1. PdNiCuIn2 (P3m1): GGA-PBEsol ΔHf -0.21 eV atom⁻¹
2. Ca4CuAg3Te4F4 (#121): LAK (remark: doubtful: it includes the strain energy of another functional's geometry) ΔHf -2.04 eV atom⁻¹
3. VCrMnSi (#216): OFR2 (remark: doubtful: it includes the strain energy of another functional's geometry) ΔHf -0.41 eV atom⁻¹
4. BaZn2Ge2O7 (Cmcm): MACE-MPA-0 (machine-learned potential) ΔHf -2.03 eV atom⁻¹